First-principles data

## hydrogen-passivated Si₀.₅Ge₀.₅(100)-(2×1) surface with a single H on every dimer atom, reaction MoO2Cl2 → MoO2Cl2* (in which the surface's Ge-Si bond parts), in-plane cell area 1.22 nm², pressure of the gas 10 Pa
transition-state theory on HSE06-D3(BJ)//r²SCAN+rVV10 results
remark: r2SCAN+rVV10 missed its lab check on sticking probabilities; a spin crossing wasn't calculated; a structure isn't fully relaxed; one random arrangement of the alloy; the product can fall back, so it assumes a further step that takes 1 s; with estimated vibrations
log10(r_net / s⁻¹) per site at 150 °C, competing reactions neglected: -4.9
log10(r_net / s⁻¹) per site at 250 °C, competing reactions neglected: -4.0
log10(r_net / s⁻¹) per site at 350 °C, competing reactions neglected: -3.5
log10(r_net / s⁻¹) per site at 450 °C, competing reactions neglected: -4.5

## a-HfO₂ with 6.7 F/nm², reaction Mo(CO)6 → Mo(CO)5* + CO, in-plane cell area 1.19 nm², pressure of the gas 10 Pa
transition-state theory on r²SCAN+rVV10 results
remark: this method missed its lab check on sticking probabilities; includes a rearrangement of the surface; one patch of a glass that a learned potential made; the slab has a lower form
log10(r_net / s⁻¹) per site at 150 °C, competing reactions neglected: -6.5
log10(r_net / s⁻¹) per site at 250 °C, competing reactions neglected: -5.4
log10(r_net / s⁻¹) per site at 350 °C, competing reactions neglected: -4.7
log10(r_net / s⁻¹) per site at 450 °C, competing reactions neglected: -4.1

## pristine Si–Co–Si trilayer-terminated CoSi₂(111), reaction Ru(tmm)(CO)3 → Ru(tmm)(CO)2* + CO* (Ru(tmm)(CO)3 = tricarbonyl(trimethylenemethane)ruthenium) at a full inhibitor layer of aniline (bound by aniline → C6H6N* + H*; 3.6 per nm²), in-plane cell area 1.10 nm², pressure of the gas 10 Pa
transition-state theory on rev-vdW-DF2//r²SCAN+rVV10 results
remark: not checked against measurements; a structure isn't fully relaxed; an upper limit; from a constrained structure, not a true saddle; the final products' energy is unknown; the true top may be higher; with estimated vibrations
log10(r_net / s⁻¹) per site at 150 °C, competing reactions neglected: -24.6
log10(r_net / s⁻¹) per site at 250 °C, competing reactions neglected: -20.5
log10(r_net / s⁻¹) per site at 350 °C, competing reactions neglected: -17.7

## clean W(110), reaction C8H20NSi* → CH2* + C7H18NSi* at a full inhibitor layer of (tert-butyl)(dimethylamino)dimethylsilane (bound by SiMe2(tBu)(NMe2) → SiC8H20N* + ½ H2; 2.0 per nm²), cell footprint 1.48 nm²
transition-state theory on r²SCAN+rVV10 results
remark: this method missed its lab check on layers' densities and losses; faster ways of decomposing weren't searched; the product can fall back, so it assumes a further step that takes 1 s; the products may lie far above their lowest places; with estimated vibrations
log10(r_net / s⁻¹) per site at 150 °C, competing reactions neglected: 3.5
log10(r_net / s⁻¹) per site at 250 °C, competing reactions neglected: 2.8
log10(r_net / s⁻¹) per site at 350 °C, competing reactions neglected: 2.3
log10(r_net / s⁻¹) per site at 450 °C, competing reactions neglected: 1.9

## wurtzite-type CoO(0001) surface with a bridging OH coverage of 5.7 nm⁻² (model of the native oxide of Co), reaction [C4H9S]* + HfCl4 → Cl* + [C4H9S]HfCl3 at a full inhibitor layer of butanethiol (bound by BuSH + OH* → C4H9S* + H2O; 5.7 per nm²), less one molecule per cell,, in-plane cell area 1.40 nm², pressure of the gas 10 Pa
transition-state theory on r²SCAN+rVV10 results
remark: not checked against measurements; from a constrained structure, not a true saddle; the constraint may raise the top; the products lie above the transition state; with estimated vibrations
log10(r_net / s⁻¹) per site at 250 °C, competing reactions neglected: -4.5
log10(r_net / s⁻¹) per site at 350 °C, competing reactions neglected: -3.9

## clean Cu(111), reaction [C2H2N3]* + Ru(tmm)(CO)3 → [C2H2N3]Ru(tmm)(CO)2* + CO (Ru(tmm)(CO)3 = tricarbonyl(trimethylenemethane)ruthenium) at a full inhibitor layer of 1,2,4-triazole (bound by triazole → C2H2N3* + ½ H2; 5.4 per nm²), in-plane cell area 1.48 nm², pressure of the gas 10 Pa
transition-state theory on optB88-vdW//r²SCAN+rVV10 results
remark: not checked against measurements; an unconfirmed saddle; with estimated vibrations
log10(r_net / s⁻¹) per site at 150 °C, competing reactions neglected: -8.1
log10(r_net / s⁻¹) per site at 250 °C, competing reactions neglected: -6.8
log10(r_net / s⁻¹) per site at 350 °C, competing reactions neglected: -5.8

## Si(100)-(2×1) with H-Si-Si-H surface dimers (one H per dimer atom), reaction Si-H* + MoO2Cl2 → Si-MoO2Cl* + HCl (with one of its O inserted into a bond of the surface), in-plane cell area 1.18 nm², pressure of the gas 10 Pa
transition-state theory on optB88-vdW//r²SCAN+rVV10 results
remark: r2SCAN+rVV10 missed its lab check on sticking probabilities; a lower, reacted state exists; a spin crossing wasn't calculated; a structure isn't fully relaxed; other bonds change too; the saddle may be that of another motion; with estimated vibrations
log10(r_net / s⁻¹) per site at 150 °C, competing reactions neglected: -7.4
log10(r_net / s⁻¹) per site at 250 °C, competing reactions neglected: -5.9
log10(r_net / s⁻¹) per site at 350 °C, competing reactions neglected: -4.9
log10(r_net / s⁻¹) per site at 450 °C, competing reactions neglected: -4.2

## amorphous SiO2 with 4.1 OH per nm², reaction CoCp(CO)2 → Co(C5H5)(CO)* + CO (CoCp(CO)2 = dicarbonyl(cyclopentadienyl)cobalt) at a full inhibitor layer of (dimethylamino)trimethylsilane (bound by SiMe3(NMe2) + H* → SiC3H9* + C2H7N; 2.8 per nm²), less one molecule per cell,, 1.45 nm² cell, gas at 10 Pa
transition-state theory on HSE06-D3(BJ)//r²SCAN+rVV10 results
remark: not checked against measurements; its electronic state is in doubt; no saddle was found; one patch of a glass that a learned potential made; the products lie above the transition state; the slab has a lower form; with estimated vibrations
log10(r_net / s⁻¹) per site at 150 °C, competing reactions neglected: -14.7
log10(r_net / s⁻¹) per site at 250 °C, competing reactions neglected: -11.9
log10(r_net / s⁻¹) per site at 350 °C, competing reactions neglected: -9.9

## a-Al₂O₃ (7.2 OH/nm²), reaction O-H* + MoO2Cl2 → O-MoO2Cl* + HCl at a full inhibitor layer of pinacolborane (bound by HBpin + H* → BC6H12O2* + H2; 2.7 per nm²), in-plane cell area 1.11 nm², pressure of the gas 10 Pa
transition-state theory on HSE06-D3(BJ)//r²SCAN+rVV10 results
remark: not checked against measurements; from a constrained structure, not a true saddle; one patch of a glass that a learned potential made; the slab has a lower form; with estimated vibrations
log10(r_net / s⁻¹) per site at 250 °C, competing reactions neglected: -4.7
log10(r_net / s⁻¹) per site at 400 °C, competing reactions neglected: -3.9
log10(r_net / s⁻¹) per site at 550 °C, competing reactions neglected: -3.4

## clean Ru(0001), reaction PC4H11O3* + PC4H10O3* → P2C8H19O5* + H2O* at a full inhibitor layer of butylphosphonic acid (bound by BuPO3H2 → PC4H10O3* + ½ H2; 5.7 per nm²), cell footprint 1.57 nm²
transition-state theory on r²SCAN+rVV10 results
remark: this method missed its lab check on layers' densities and losses; a lower path may exist; faster ways of decomposing weren't searched; other bonds change too; the product can fall back, so it assumes a further step that takes 1 s; the products may lie far above their lowest places; with estimated vibrations
log10(r_net / s⁻¹) per site at 150 °C, competing reactions neglected: -9.8
log10(r_net / s⁻¹) per site at 250 °C, competing reactions neglected: -7.9
log10(r_net / s⁻¹) per site at 350 °C, competing reactions neglected: -6.7
log10(r_net / s⁻¹) per site at 450 °C, competing reactions neglected: -5.8

## amorphous Si3N4 with 4.3 F and 4.3 NH per nm², reaction N-H* + Ru(dmbd)(CO)3 → N-Ru(CO)3(dmbd·H)* (Ru(dmbd)(CO)3 = tricarbonyl(2,3-dimethylbutadiene)ruthenium), 1.16 nm² cell, gas at 10 Pa
transition-state theory on optB88-vdW//r²SCAN+rVV10 results
remark: r2SCAN+rVV10 missed its lab check on sticking probabilities; its edge-sharing tetrahedra may be unusually reactive; one patch of a glass that a learned potential made; the product can fall back, so it assumes a further step that takes 1 s; the slab has a lower form; with estimated vibrations
log10(r_net / s⁻¹) per site at 150 °C, competing reactions neglected: -13.3
log10(r_net / s⁻¹) per site at 250 °C, competing reactions neglected: -12.2
log10(r_net / s⁻¹) per site at 350 °C, competing reactions neglected: -12.7
log10(r_net / s⁻¹) per site at 450 °C, competing reactions neglected: -13.0

## amorphous TiO2 with 4.1 OH per nm², carrying the product of O-H* + Ru(cymene)(chd) → O-Ru(cymene)(chd·H)*, reaction Ru(cymene)(chd·H)* + H2 → RuH(cymene)(chd·H)* + H* (with that H on an atom that held the fragment, and then RuC16H24 leaves to the gas), 1.46 nm² cell, gas at 10 Pa
transition-state theory on optB88-vdW//r²SCAN+rVV10 results
remark: not checked against measurements; a lower path may exist; an upper limit; one patch of a glass that a learned potential made
log10(r_net / s⁻¹) per site at 150 °C, competing reactions neglected: -13.0
log10(r_net / s⁻¹) per site at 250 °C, competing reactions neglected: -9.1
log10(r_net / s⁻¹) per site at 350 °C, competing reactions neglected: -6.3
log10(r_net / s⁻¹) per site at 450 °C, competing reactions neglected: -4.6

## pristine (100) surface of TiN, reaction Mo(CO)6 → Mo(CO)5* + CO* at a full inhibitor layer of 1,3-dimethylimidazol-2-ylidene (bound by IMe → C5H7N2* + ½ H2; 3.4 per nm²), less one molecule per cell,, in-plane cell area 1.78 nm², pressure of the gas 10 Pa
transition-state theory on r²SCAN+rVV10 results
remark: not checked against measurements; from a constrained structure, not a true saddle; the product can fall back, so it assumes a further step that takes 1 s; with estimated vibrations
log10(r_net / s⁻¹) per site at 150 °C, competing reactions neglected: -4.0
log10(r_net / s⁻¹) per site at 250 °C, competing reactions neglected: -6.3
log10(r_net / s⁻¹) per site at 350 °C, competing reactions neglected: -7.8

## clean Co(0001), reaction C5H7O2* + H2O → Hacac + OH* at a full inhibitor layer of acetylacetone (enol) (bound by Hacac → C5H7O2* + ½ H2; 2.7 per nm²), in-plane cell area 1.47 nm², pressure of the gas 10 Pa
transition-state theory on r²SCAN+rVV10 results
remark: this method missed its lab check on layers' densities and losses; a higher saddle may lie on the way; the loss may only thin the layer
log10(r_net / s⁻¹) per site at 150 °C, competing reactions neglected: -3.9
log10(r_net / s⁻¹) per site at 250 °C, competing reactions neglected: -3.0
log10(r_net / s⁻¹) per site at 350 °C, competing reactions neglected: -2.4
log10(r_net / s⁻¹) per site at 450 °C, competing reactions neglected: -1.9

## amorphous WO₃ slab with a surface OH density of 4.1 per nm², modeling the native oxide on tungsten, reaction [C4H9O3P]H* + MoO2Cl2 → [C4H9O3P]MoO2Cl* + HCl at a full inhibitor layer of butylphosphonic acid (bound by BuPO3H2 + OH* → PC4H10O3* + H2O; 1.4 per nm²), in-plane cell area 1.46 nm², pressure of the gas 10 Pa
transition-state theory on ωB97M-V//r²SCAN+rVV10 results
remark: not checked against measurements; one patch of a glass that a learned potential made; with estimated vibrations
log10(r_net / s⁻¹) per site at 250 °C, competing reactions neglected: -0.1
log10(r_net / s⁻¹) per site at 400 °C, competing reactions neglected: -0.3
log10(r_net / s⁻¹) per site at 550 °C, competing reactions neglected: -0.4

## (110)-oriented Mo with a (2×1) superstructure of O in threefold hollows (one O per two surface Mo atoms), reaction Ru(tmm)(CO)3 → RuC6H6O2* + CO* (Ru(tmm)(CO)3 = tricarbonyl(trimethylenemethane)ruthenium) at a full inhibitor layer of butanethiol (bound by BuSH → C4H9S* + ½ H2; 5.0 per nm²), less one molecule per cell,, in-plane cell area 1.82 nm², pressure of the gas 10 Pa
transition-state theory on r²SCAN+rVV10 results
remark: not checked against measurements; a higher saddle may lie on the way; an unconfirmed saddle; the product can fall back, so it assumes a further step that takes 1 s; the reference layer relaxed to a lower form; with estimated vibrations
log10(r_net / s⁻¹) per site at 150 °C, competing reactions neglected: -22.1
log10(r_net / s⁻¹) per site at 250 °C, competing reactions neglected: -20.3
log10(r_net / s⁻¹) per site at 350 °C, competing reactions neglected: -19.5